film of InN (0001)A on BiPO4 (0001); r2SCAN+rVV10 with HSE06 band edges (remark: this method missed its lab check); conduction band discontinuity ΔEc (positive if higher in InN) -2.99 eV